Task: estimate the a search for the first decomposition (r2SCAN), in part estimated by learned potentials result for hexagonal TlSr₂O₃Cl (space group No. 187).
Answer: energy to give off O2 2.88 eV per molecule and mass that the first step gives off as O2 3.5 %

Task: estimate the r2SCAN+U result for zircon-type GdCrO₄.
Answer: density 5.56 g/cm³ and energy above competing phases -6 meV/atom